Calculated properties

- trigonal Cl12 Na5 Ti2 (space group P-3): r2SCAN+rVV10 (remark: the magnetic order is undecided) maximum local magnetic moment 0.42 Bohr magnetons, saturation magnetic polarisation Js 0.00 T, magnitude of the spin polarisation P at the Fermi energy 0.0 %, energetic preference for ferromagnetism over the lowest-lying alternative ordering -1 meV per magnetic atom
- hexagonal Ca1 Se2 Zr1 (space group P6₃/mmc): DFT-r2SCAN volume 23 Å³/atom
- rhombohedral Be6 Ni7 P2 (space group R-3m): DFT-r2SCAN volume 9 Å³/atom
- tetragonal Cl3 Cs2 I2 Pd1 (space group I4/mmm): a learned potential, on a structure that the potential relaxed and DFT didn't volume after relaxation with a machine-learning interatomic potential instead of DFT 36.15 Å³/atom, MLIP formation energy (MLIP-relaxed structure, no DFT relaxation) -1.286 eV atom⁻¹, machine-learned force field energy above the hull of competing phases (MLFF-optimised geometry, not optimised by DFT) 64 meV/atom
- tetragonal Ba1 Pb2 Pd2 (space group P4/nmm): DFT-r2SCAN volume 26 Å³/atom
- tetragonal Cs1 H4 S4 Sc1 (space group I-4): QSGW theoretical bandgap energy 6.6 eV
- orthorhombic Ba2 O4 Th1 (space group Pbam): DFT-r2SCAN volume 19 Å³/atom
- M-yttrium niobate: DFT-PBEsol D_calc 5.63 g/cc [measured: density = 5.52 g/cm³]
- tetragonal As1 Mg1 Na1 (space group P4/nmm): DFT-PBE formation enthalpy -0.6 eV atom⁻¹
- tetragonal Cu1 Mn3 P2 (space group P-4m2): DFT-r2SCAN theoretical bandgap energy 0.0 eV
- Fe3O4 (space group Pmma): DFT-r2SCAN net magnetic moment μ 0.6 μB per atom [measured: Fe3O4 (magnetite): saturation moment per atom = 0.586 μB (saturation moment per formula unit, 0 K)]
- stannite Cu2MnSnSe4 (space group I-42m): r2SCAN+rVV10 theoretical bandgap energy 0.2 eV [measured: Cu2MnSnSe4 (kesterite, I-4): band gap = 0.88 eV (direct)]
- CoMnO(PO4) (space group C2/c): DFT-r2SCAN net magnetic moment μ 0.0 μB per atom
- Li3CuMn2S4 (space group P-42m): DFT-PBE formation enthalpy -0.9 eV atom⁻¹
- orthorhombic iron(II) oxide (space group Immm): r2SCAN+U+rVV10 D_calc 5.90 g/cc, formation energy with respect to competing phases 18 meV/atom [measured: FeO (wustite, Fm-3m): density = 5.956 g/cm³ (from cell volume)]
- hexagonal Ba2 In1 Rh3 (space group P6₃/mmc): DFT-r2SCAN net magnetic moment μ 0.0 μB per atom
- orthorhombic B1 Nb1 W1 (space group Cmcm): DFT-PBE bulk modulus B 280 GPa
- TiVO3 (space group R3c): DFT-r2SCAN volume 10 Å³/atom
- triclinic Co1 Cr1 O7 V1 (space group P-1): r2SCAN+U volume 13 Å³/atom
- orthorhombic B2 Co1 Mo2 (space group Immm): DFT-r2SCAN volume 10 Å³/atom
- tetragonal As1 Cl3 K4 Mn1 (space group P4/nmm): DFT-PBE D_calc 2.41 g/cc, cohesive energy 2.99 eV atom⁻¹
- orthorhombic lithium sulfide (space group Pnma): DFT-HSE06 theoretical bandgap energy 4.9 eV
- rhombohedral In6 Ir1 O12 (space group R-3): DFT-r2SCAN D_calc 7.66 g/cc, formation energy with respect to competing phases 22 meV/atom, cohesive energy 4.52 eV atom⁻¹
- rhombohedral Co2 Lu1 Sb2 V1 (space group R3m): DFT (LDA) net magnetic moment μ 0.0 μB per atom